Simulation summary

PtCd4 in Ccce, on the lattice of PtSn4 by WC -> DOS within ~0.2 eV of E$_{F}$ 0.398 states/eV per atom
Hf5ZrSe8 in P1 by DFT-HSE06 -> DOS within ~0.4 eV of E$_{F}$ 0.340 states/eV per atom
Nb$_{8}$In in I4/mmm by r²SCAN+SOC -> V/N 18.5 Å3/atom
Ti$_{2}$PSe$_{2}$ in R$\bar{3}$m by PBEsol+DMFT -> max. long-lived d moment (PM state) 0.064 μB, maximum short-time (τ = 0) d-shell moment 1.551 μB, QP mass enhancement 1.122
Pb4Cd2O4BrCl3 in P1, -0.75% biaxial strain in the (010) plane by rVV10 -> directional harmonic mean hole mass ⟨1/m$_{h}$*⟩⁻¹ 1.197 mₑ, elastic strain energy 0.690 meV/atom, mean biaxial stress (tension positive) -0.640 GPa
Ag$_{4}$Ga$_{4}$Se$_{7}$Te in P3m1 by vdW-DF-cx -> DOS within ~0.4 eV of E$_{F}$ 0.471 states/eV per atom
C5H3IN2O2 in P1, at 4 GPa by r²SCAN+D3(BJ)-ATM+SOC -> V/N 10.7 Å3/atom
Cd$_{4}$HgS$_{3}$Te$_{2}$ in Cm by Stillinger-Weber (force field) -> V/N 28.1 Å3/atom
Sb$_{2}$As$_{2}$Se$_{3}$Te$_{3}$ in R3m by HSE06+D3(BJ) (remark: doubtful) -> computed E$_{g}$ 0.38 eV
C$_{10}$H$_{2}$F$_{4}$O$_{2}$Te in P$\bar{1}$ by GAM -> m$_{e}$* 1.17 mₑ
Ca2W2N5 in C2/m by DFT-r2SCAN -> DOS within ~0.2 eV of E$_{F}$ 0.175 states/eV per atom
NaAs$_{3}$O$_{4}$Br$_{2}$ in Amm2 by DFT-r2SCAN -> m$_{e}$* 0.44 mₑ
TiTa$_{2}$Cu in P4mm by PET-OMat-S (machine-learned potential) -> Hill shear modulus 38.77 GPa, Hill-averaged Young's modulus 106.9 GPa, elastic constant C$_{11}$ 177.8 GPa, elastic constant C$_{12}$ 160.6 GPa, elastic constant C$_{13}$ 114.2 GPa, elastic constant C$_{33}$ 191.3 GPa
AgScTe$_{2}$ in I$\bar{4}$2d by PET-OMat-S (machine-learned potential) -> elastic constant C$_{44}$ 3.62 GPa, Poisson's ratio (Voigt–Reuss–Hill average) 0.458, polycrystalline longitudinal elastic wave velocity v$_{l}$ 2.818 km s⁻¹, aggregate shear-wave velocity V$_{S}$ 0.786 km s⁻¹, Θ$_{D}$ (elastic) 81.92 K
Ti2Si2MoC5 in P3m1, P3m1 order with 12% unlike pairs by revTPSS -> DOS within ~0.4 eV of E$_{F}$ 0.320 states/eV per atom
Cr$_{2}$Ru$_{5}$Rh$_{5}$ in P4mm, ordering with P4mm symmetry, 62% of pairs unlike by rVV10 (remark: doubtful: it includes the strain energy of another functional's geometry) -> energy relative to the ordered Pmmm structure -1.747 meV/atom